Computed values

With DD-r2SCANH, we obtain for monoclinic F₂Na₅O₄V in P2₁, No. 4 a bandgap difference (lowest direct − fundamental, DD-r2SCANH) of 0.00 eV.
Calculations on monoclinic Br₆InLuRb₂ in Pc, No. 7 with DD-r2SCANH with spin-orbit coupling yield a bandgap difference (lowest direct − fundamental, DD-r2SCANH) of 0.14 eV.
With DD-r2SCANH with spin-orbit coupling, we obtain for tetragonal CaGeLi₂O₄ in I4̄2m, No. 121 a bandgap difference (lowest direct − fundamental, DD-r2SCANH) of 0.02 eV.
With DD-r2SCANH with spin-orbit coupling, we obtain for Rb2CuTaS4 in C2 a bandgap difference (lowest direct − fundamental, DD-r2SCANH) of 0.21 eV.
With DD-r2SCANH with spin-orbit coupling, we obtain for orthorhombic K₃O₄Sb in Pmn2₁, No. 31 a bandgap difference (lowest direct − fundamental, DD-r2SCANH) of 0.01 eV.
With DD-r2SCANH with spin-orbit coupling, we obtain for KNaBr2 in R-3m a bandgap difference (lowest direct − fundamental, DD-r2SCANH) of 0.00 eV.
With DD-r2SCANH with spin-orbit coupling, we obtain for orthorhombic BiISe in Pnma, No. 62 a bandgap difference (lowest direct − fundamental, DD-r2SCANH) of 0.05 eV.
With DD-r2SCANH with spin-orbit coupling, we obtain for monoclinic I₃Lu₂N₂Y in C2/m, No. 12 a bandgap difference (lowest direct − fundamental, DD-r2SCANH) of 0.07 eV.
Calculations on monoclinic Ge₂O₆Si in C2, No. 5 with DD-r2SCANH with spin-orbit coupling yield a bandgap difference (lowest direct − fundamental, DD-r2SCANH) of 0.09 eV.
Calculations on orthorhombic AuRbSe in Cmcm, No. 63 with DD-r2SCANH with spin-orbit coupling yield a bandgap difference (lowest direct − fundamental, DD-r2SCANH) of 0.33 eV.
Calculations on rhombohedral Cl₃Li₄NbS₂ in R3m, No. 160 with DD-r2SCANH with spin-orbit coupling yield a bandgap difference (lowest direct − fundamental, DD-r2SCANH) of 0.16 eV.
With DD-r2SCANH with spin-orbit coupling, we obtain for rhombohedral O₃SSr in R3m, No. 160 a bandgap difference (lowest direct − fundamental, DD-r2SCANH) of 0.53 eV.
With DD-r2SCANH, we obtain for zircon-type O₄PSc in I4₁/amd, No. 141 a bandgap difference (lowest direct − fundamental, DD-r2SCANH) of 0.29 eV.
Calculations on tetragonal F₂HfO₂Tl₂ in I4/mmm, No. 139 with DD-r2SCANH with spin-orbit coupling yield a bandgap difference (lowest direct − fundamental, DD-r2SCANH) of 0.02 eV.
Calculations on monoclinic Cl₆CsTa in C2/c, No. 15 with DD-r2SCANH with spin-orbit coupling yield a bandgap difference (lowest direct − fundamental, DD-r2SCANH) of 0.02 eV.
Calculations on chalcopyrite CuGaSe₂ with DD-r2SCANH with spin-orbit coupling yield a bandgap difference (lowest direct − fundamental, DD-r2SCANH) of 0.00 eV.
With DD-r2SCANH with spin-orbit coupling, we obtain for orthorhombic Ag₂BaSe₄Si in I222, No. 23 a bandgap difference (lowest direct − fundamental, DD-r2SCANH) of 0.20 eV.
With DD-r2SCANH with spin-orbit coupling, we obtain for monoclinic GaInSe₂ in Pm, No. 6 a bandgap difference (lowest direct − fundamental, DD-r2SCANH) of 0.00 eV.
With DD-r2SCANH with spin-orbit coupling, we obtain for tetragonal HfLiO₄Sc in I4̄m2, No. 119 a bandgap difference (lowest direct − fundamental, DD-r2SCANH) of 0.56 eV.
With DD-r2SCANH with spin-orbit coupling, we obtain for tetragonal BrF₅Rb₂Si in I4mm, No. 107 a bandgap difference (lowest direct − fundamental, DD-r2SCANH) of 0.00 eV.
Calculations on monoclinic F₆FrHfRb in Cm, No. 8 with DD-r2SCANH with spin-orbit coupling yield a bandgap difference (lowest direct − fundamental, DD-r2SCANH) of 0.00 eV.
Calculations on LaAgOTe in P4/nmm with DD-r2SCANH with spin-orbit coupling yield a bandgap difference (lowest direct − fundamental, DD-r2SCANH) of 0.07 eV.
Calculations on orthorhombic CsO₃P in Pnma, No. 62 with DD-r2SCANH with spin-orbit coupling yield a bandgap difference (lowest direct − fundamental, DD-r2SCANH) of 0.07 eV.
Calculations on rhombohedral CaF₃K in R3c, No. 161 with DD-r2SCANH yield a bandgap difference (lowest direct − fundamental, DD-r2SCANH) of 0.02 eV.